Computed values

Hf3Nb2C3N2 (space group I4/mmm, #139), (001)-oriented surface, slab thickness = 11.3 Å
functional: HSEsol
theoretical electronic band gap: 0.00 eV

Ga2AlP2Sb (space group Cm, #8)
functional: TASK
theoretical electronic band gap: 1.49 eV

Mg4La5Al (space group P4/mmm), (110) surface, 10.9 Å film
functional: BEEF-vdW
theoretical electronic band gap: 0.00 eV

La3RhZn3SnGe (space group P-6, #174)
functional: DFT-PBEsol
theoretical electronic band gap: 0.00 eV

TaPt3Ni (space group C2/c, #15)
functional: HSE12s
theoretical electronic band gap: 0.00 eV

PdAu2Al6 (space group Immm, #71), (100)-oriented surface, slab thickness = 6.3 Å
functional: DFT-HSE06
theoretical electronic band gap: 0.00 eV

RuCo2Ni2 (space group C2/m), (001) surface, 10.6 Å film
functional: DFT-HSE06
theoretical electronic band gap: 0.00 eV

ZrNbNO3 (space group P21, #4), (100)-oriented surface, slab thickness = 5.0 Å
functional: DFT-HSE06
theoretical electronic band gap: 3.59 eV

MnFe2Ni (space group P3m1, #156), (11-20)-oriented surface, slab thickness = 3.7 Å
functional: DFT-PBEsol
theoretical electronic band gap: 0.00 eV

MgBiO3 (space group R-3, #148), (11-20)-oriented surface, slab thickness = 5.6 Å
functional: HISS+SOC
theoretical electronic band gap: 3.56 eV

KCrSeTe (space group R3m), (11-20) surface, 7.9 Å film
functional: DFT (LDA)
theoretical electronic band gap: 0.00 eV

ordered Ba0.5Sr0.5WO4 (space group I-4m2, #119), (100)-oriented surface, slab thickness = 3.9 Å
functional: HISS+SOC
theoretical electronic band gap: 6.88 eV

Mg2YAu2 (space group I4/mmm, #139), (100)-oriented surface, slab thickness = 4.0 Å
functional: DFT-HSE06
theoretical electronic band gap: 0.00 eV

La2NiGa6 (space group Fm-3m), (311) surface, 10.6 Å film
functional: DFT-PBEsol
theoretical electronic band gap: 0.00 eV

Ag2CdSiSeTe3 (space group Cm, #8)
functional: GW (G₀W₀@r2SCAN)
theoretical electronic band gap: 1.11 eV

MgAl2B6 (space group P6/mmm, #191), (10-10)-oriented surface, slab thickness = 13.6 Å
functional: DFT-HSE06
theoretical electronic band gap: 0.00 eV

CdZn2SSe2 (space group I-4m2, #119)
functional: HISS
theoretical electronic band gap: 2.55 eV

CeCoC2 (space group Cc)
functional: DFT-PBEsol
theoretical electronic band gap: 0.00 eV

TeSe5 (space group C2, #5), (100)-oriented surface, slab thickness = 10.5 Å
functional: DFT-PBEsol
theoretical electronic band gap: 0.73 eV

LaOBr, (101)-cut slab, about 14 Å thick, with antimony in place of the outermost lanthanum
functional: DFT-HSE06
theoretical electronic band gap: 3.77 eV

InRhO3 perovskite, (100)-oriented surface, slab thickness = 10.8 Å
functional: DFT-HSE06
theoretical electronic band gap: 1.82 eV

SnTaO3 (space group C2, #5)
functional: DFT-HSE06
remark: doubtful: the gap is so narrow that the bands may be crossed or inverted
theoretical electronic band gap: 0.13 eV

ScRuNiSi2 (space group I-4m2, #119), (100)-oriented surface, slab thickness = 5.8 Å
functional: DFT-HSE06
theoretical electronic band gap: 0.00 eV

RbTlI2 (space group R3m)
functional: DFT-HSE06
theoretical electronic band gap: 3.68 eV